Simulation summary

PET-MAD-S 1.6+D3(BJ) (machine-learned potential) run on diarsenic tritelluride, two-dimensional (2D) nanosheet, uniaxial Δa/a0 = -1.5%, with a the shortest lattice vector (remark: without LO-TO splitting) finished: highest Γ-point phonon frequency = 213 1/cm
PET-OMAD-S (machine-learned potential) run on VNb3C2N2 in R3m (remark: without LO-TO splitting) finished: highest Γ-point phonon frequency = 655 1/cm
MACE-MPA-0 (machine-learned potential) run on CdZnO2 in R3m, on the lattice of MgZnO2 (remark: without LO-TO splitting) finished: highest Γ-point phonon frequency = 653 1/cm
MACE-MPA-0 (machine-learned potential) run on In7P5As2 in R3m (remark: without LO-TO splitting) finished: highest Γ-point phonon frequency = 325 1/cm
PBE run on Al2Ga2P3As in Amm2, +2.4% uniaxial deformation along [010], cell otherwise fixed (remark: without LO-TO splitting) finished: highest Γ-point phonon frequency = 403 1/cm
Tersoff (force field) run on Ge7Si3 in R3m (remark: without LO-TO splitting) finished: highest Γ-point phonon frequency = 499 1/cm
PBEsol run on Zr3PbO4F6 in Fm-3m, at p = 16 GPa (remark: without LO-TO splitting) finished: highest Γ-point phonon frequency = 705 1/cm
SevenNet-l3i5 (machine-learned potential) run on Sn2PbBaO6 in Pmm2 (remark: without LO-TO splitting) finished: highest Γ-point phonon frequency = 633 1/cm
MACE-MPA-0 (machine-learned potential) run on scandium orthotantalate in I-4m2 (remark: without LO-TO splitting) finished: highest Γ-point phonon frequency = 643 1/cm
MACE-MPA-0 (machine-learned potential) run on PbCdTe2 in P3m1 (remark: without LO-TO splitting) finished: highest Γ-point phonon frequency = 122 1/cm
PBE run on Si3C2Ge in I-4m2 (remark: without LO-TO splitting) finished: highest Γ-point phonon frequency = 711 1/cm
SevenNet-0 (machine-learned potential) run on Nb2TaK3O9 in P4mm (remark: without LO-TO splitting) finished: highest Γ-point phonon frequency = 842 1/cm